Calculated properties

Ag2Bi2S3Te3 (space group Cm) by PBE+D3(BJ) (remark: doubtful: it includes the strain energy of another functional's geometry) => formation energy -0.05 eV per atom
H-LaBO3 (space group P21/m) by RPBE (remark: doubtful: it includes the strain energy of another functional's geometry) => formation energy -2.98 eV per atom
TaRuCoNi (space group F-43m) by DFT-LDA (remark: doubtful: it includes the strain energy of another functional's geometry) => formation energy -0.02 eV per atom
Zr2PbSi3 (space group C2/m) by rSCAN (remark: doubtful: it includes the strain energy of another functional's geometry) => formation energy -0.47 eV per atom
Sn2C3Si3 (space group Cm) by r²SCAN => formation energy 0.49 eV per atom
CuScO2 (space group R3m) by SevenNet-0 (machine-learned potential) => formation energy -2.02 eV per atom
ordered In0.4Ga0.6Sb (space group R3m) by WC (remark: doubtful: it includes the strain energy of another functional's geometry) => formation energy -0.08 eV per atom
Li9Ge4 (space group P6_3/mmc) by PET-MAD-S 1.6 (machine-learned potential) => formation energy -0.38 eV per atom
CrMnTe2 (space group P-3m1) by r²SCAN (remark: doubtful: it relaxed to a cell whose proportions differ from the given one's by over 8%) => formation energy -0.42 eV per atom
HfSn3O8 (space group Immm) by r²SCAN => formation energy -2.33 eV per atom
Be2TaVB2 (space group P-6m2) by MACE-MPA-0 (machine-learned potential) => formation energy -0.58 eV per atom
NaCu3HfSe4 (space group P-43m) by GGA-PBE (remark: doubtful: it includes the strain energy of another functional's geometry) => formation energy -0.67 eV per atom